First-principles data

Within HSE06+D3(BJ), GeSi2N4 (Pm) is found to have a calculated width of the largest electronic gap close to EF of 5.074 eV and a calculated energy gap between occupied and unoccupied states of 5.074 eV.
Within B3LYP, BaB6 (R-3m) (under +3% of biaxial strain in the (111) plane) is found to have a calculated width of the largest electronic gap close to EF of 0.943 eV and a calculated energy gap between occupied and unoccupied states of 0.943 eV.
In6P5As (P1) was studied in MS2, where its calculated width of the largest electronic gap close to EF equals 0.603 eV and its calculated energy gap between occupied and unoccupied states equals 0.603 eV.
Within revTPSS, a neutral Si-on-Ge antisite (4-fold site) in SnGe4SiN8 (C2/m) (supercell size: 28 atoms) is found to have a calculated width of the largest electronic gap close to EF of 1.279 eV and a calculated energy gap between occupied and unoccupied states of 1.279 eV.
GeSi2 (P-3m1) (+1% in-plane biaxial strain, (0001)-oriented (pseudocubic {111})) was studied in DFT (PBE), where its calculated width of the largest electronic gap close to EF equals 0.675 eV and its calculated energy gap between occupied and unoccupied states equals 0.675 eV.
A neutral O vacancy (site 7 of 8) in MgZn7O8 (P3m1) (48-atom cell) was studied in hybrid DFT (HSE06), where its calculated width of the largest electronic gap close to EF equals 2.267 eV and its calculated energy gap between occupied and unoccupied states equals 2.267 eV.
Within TPSS, Sb substituting for Si (site 7 of 13) in GeSi13 (R3m) (2.56% Sb) is found to have a calculated width of the largest electronic gap close to EF of 0.523 eV and a calculated energy gap between occupied and unoccupied states of 0.000 eV.
A neutral Ti-on-Mn antisite in MnNiTi2O6 (R3) (40-atom cell) was studied in rev-vdW-DF2, where its calculated width of the largest electronic gap close to EF equals 0.435 eV and its calculated energy gap between occupied and unoccupied states equals 0.000 eV.
Within PBE0, Se substituting for Br (site 2 of 2) in Cs2SnBr3I3 (Fmm2) (1 in 12) is found to have a calculated width of the largest electronic gap close to EF of 2.001 eV, a calculated energy gap between occupied and unoccupied states of 2.001 eV, a net spin magnetic moment per cell of 1 μB and a highest spin magnetic moment among all atomic sites of 0.434 μB. When undoped Cs2SnBr3I3 (cubic, Fm-3m) is measured, the band gap is 1.43 eV.
Within DFT (PBEsol), Ba replacing K in kalsilite KAlSiO4 (P31c) (dopant: Ba, 16.7%) is found to have a calculated width of the largest electronic gap close to EF of 4.366 eV and a calculated energy gap between occupied and unoccupied states of 0.000 eV.
InGaAl2O6 (R3) was studied in HSE06@PBE, where its calculated width of the largest electronic gap close to EF equals 4.948 eV and its calculated energy gap between occupied and unoccupied states equals 4.948 eV.
Within AM05, Zr2HfSiO8 (Cmm2) is found to have a calculated width of the largest electronic gap close to EF of 2.512 eV and a calculated energy gap between occupied and unoccupied states of 2.512 eV.